Simulation summary

Au4Ag3Sn2 (space group C2/m), (100) surface, 13.1 Å film | GGA-PBEsol | N(E) within ~0.2 eV of EF 0.323 states/eV per atom
tetragonal HfTe (space group P4/nmm, #129), two-dimensional structure, 1 layer | rVV10 | N(E) within ~0.2 eV of EF 0.885 states/eV per atom
orthorhombic ordered Hf0.5Zr1.5N (space group Amm2, #38), (010) surface plane, 3.8 Å film | DFT-LDA | N(E) within ~0.2 eV of EF 0.845 states/eV per atom
Hf3Zr2C5 (space group I4/mmm), (110) surface, 4.6 Å film | HISS | N(E) within ~0.2 eV of EF 0.047 states/eV per atom